IrCo3GeSi3 (space group Pm, No. 6) by r²SCAN => net magnetic moment 0.16 μB/atom
Gd4Ni2Sn5 (space group C2/m, No. 12) by PBE+U => net magnetic moment 2.62 μB/atom
CoF2 (space group P42/mnm) by mBJ => net magnetic moment 0.00 μB/atom
TiMo2NbO8 (space group Pmmm, No. 47) by PBE => net magnetic moment 0.04 μB/atom
ReMoTe4 (space group P-6m2, No. 187) by LDA => net magnetic moment 0.00 μB/atom
AgCoFeF6 (space group P42nm, No. 102) by r²SCAN => net magnetic moment 0.22 μB/atom
RbCoF4 (space group Amm2, No. 38) by PBE+U => net magnetic moment 0.22 μB/atom
Sr2TiRuO6 (space group P4/mmm, No. 123), (001) biaxial strain, ε = +1.6% by PBEsol (remark: doubtful) => net magnetic moment 0.04 μB/atom